Computed values

| compound | space group | case | method | remark | result |
|---|---|---|---|---|---|
| intermetallic TiMo2 | #139 | (110) surface, 6.6 Å thick film | r²SCAN | - | density of states within about 0.2 eV of the Fermi level 1.117 states/eV per atom |
| Hf5Zn | Cmmm | - | HSE06 | doubtful: it includes the strain energy of another functional's geometry | formation energy 0.04 eV per atom |
| NaNbO3 | R3c | Hg substituting for Na, 1 in 8 | PBEsol | - | net spin moment of the cell 1 μB; largest spin moment on one atom 0.250 μB |
| intermetallic CrRu5Al4 | #123 | (110) surface, 4.2 Å thick film | r2SCAN+rVV10 | doubtful | work function 4.65 eV |
| intermetallic MnFePtNi3 | #99 | (110) surface, 7.4 Å thick film | HSEsol | - | net magnetic moment 1.72 μB per atom |
| In3GaTe4 | - | sheet | HSE06 | - | electron affinity 3.81 eV |
| bismuth indium sulfide BiIn3S6 | #11 | (010) surface, 3.9 Å thick film | r²SCAN | - | electron affinity 4.10 eV |
| MgBiS2Br | C2/m | (100) surface, 18.9 Å film | PET-OMat-S (machine-learned potential) | - | surface energy 0.32 J/m² |
| radium scandium platinum oxide Ra2ScPtO6 | #225 | neutral native oxygen interstitial, 40-atom supercell, elemental reference states | PBEsol | - | formation energy 3.79 eV |
| sodium silver chloride Na2AgCl3 | #71 | (010) surface, 11.1 Å thick film | HSEsol | - | ionization potential 6.65 eV |
| KAsF6 | #166 | (11-20) surface, 15.0 Å thick film | HSE06 | - | electron affinity 3.13 eV |
| orthorhombic CuGeO3 | - | - | LDA | not the ground state; doubtful | largest spin moment on one atom 0.126 μB |
| cesium palladium gold oxide Cs2PdAuO4 | #38 | neutral native cesium interstitial, 32 atoms/cell | HSE12s | - | density of states within about 0.4 eV of the Fermi level 0.365 states/eV per atom |
| PtPd3Cu3 | R-3 | neutral Pd-on-Pt antisite, 28-atom cell | PBEsol | - | density of states within about 0.4 eV of the Fermi level 0.938 states/eV per atom |
| vanadium boride VB3 | #166 | - | r2SCAN+D3(BJ) | - | density of states within about 0.2 eV of the Fermi level 0.150 states/eV per atom |
| indium telluride In7Te10 | #155 | bismuth dopant on an indium site (site 3 of 3), 1 out of 14 | r2SCAN+rVV10+SOC | doubtful: it includes the strain energy of another functional's geometry | substitution energy 1.30 eV |
| V2MoAu | P4/nmm | (001) surface, 12.3 Å film | HSE06 | - | theoretical band gap 0.00 eV |
| platinum selenide PtSe | #84 | - | r²SCAN | - | theoretical smallest direct gap 0.360 eV |
| NaAuGe | Imm2 | neutral Au vacancy, 24-atom cell | PBEsol | - | density of states within about 0.4 eV of the Fermi level 0.296 states/eV per atom |
| Zr2TiPt4Si4 | Immm | - | HSE06 | - | volume 15.9 Å³ per atom |
| molybdenum aluminum antimonide MoAlSb | - | (100) film, ≈9 Å thick, Al → Tl substitution at the outermost Al sites | r²SCAN | - | density of states within about 0.2 eV of the Fermi level 0.641 states/eV per atom |
| Al2SiTe | #122 | - | HSE06 | - | theoretical band gap 1.59 eV |
| cadmium zinc telluride CdZn3Te4 | #115 | neutral vacant cadmium site, 32-atom supercell, elemental reference states | PET-OMat-S+D3(BJ) (machine-learned potential) | - | formation energy 1.91 eV |
| Ca3CuN2O | #123 | (110) surface, 12.3 Å thick film | PBEsol | - | surface energy 0.70 J/m² |
| Mg2Cd3Se2Te3 | #44 | (010) surface, 4.5 Å thick film | HSE06 | - | ionization potential 6.11 eV |
| Sr2Cu4AsSb3 | #115 | neutral arsenic on the antimony site (4-fold site), 30 atoms/cell | v2-sregTM | - | density of states within about 0.4 eV of the Fermi level 0.320 states/eV per atom |
| HgVO3 | P-1 | sheet, 2 layers | rVV10 | - | ionization potential 7.77 eV |
| Ga2Al2PSb3 | #8 | (010) surface, 4.2 Å thick film | HSE06 | - | mean distance to the nearest neighbour 2.460 Å; distance between the film's outermost nuclei 2.983 Å; shortest distance between two atoms 2.292 Å |
| Ba3SiO5 | #140 | bismuth dopant on a barium site (10-fold site), 1 out of 12 | HSE06 | doubtful: differences from other cells or methods may come from unequal k-meshes, smearings or other settings | largest spin moment on one atom 0.146 μB |
| Cd2SSe | #156 | (11-20) surface, 4.2 Å thick film | PBEsol | - | surface energy 0.30 J/m² |
| Hf2TaS4Se2 | P-3m1 | Cl substituting for S (site 2 of 2), 1 in 16 | r2SCAN+D3(BJ) | - | lattice constant a 3.573 Å; lattice constant c 18.08 Å; mean distance from the doped site to its 3 nearest neighbours 2.641 Å; change in volume per atom -0.097 % |
| tantalum vanadium oxide Ta2VO6 | #136 | platinum dopant on a tantalum site, 1 out of 8 | r2SCAN-L | not the ground state; doubtful: it includes the strain energy of another functional's geometry | substitution energy 6.62 eV |